Computed values

When BaHfBi2 [R-3m] ((0001) in-plane biaxial strain of -2%) is calculated with HSE06 hybrid DFT, the mean atomic volume is 33.3 A^3/atom.
When TiCrNiAl [F-43m] (uniaxial strain ∥ [001]: -1.2%) is calculated with DFT (PBEsol), the mean atomic volume is 12.7 A^3/atom.
We ran MS0 on Cu2In [C2/c] and found that its mean atomic volume is 14.5 A^3/atom.
We ran r2SCAN meta-GGA on Ac4N2SeO2 [C2/m] and found that its mean atomic volume is 24.9 A^3/atom.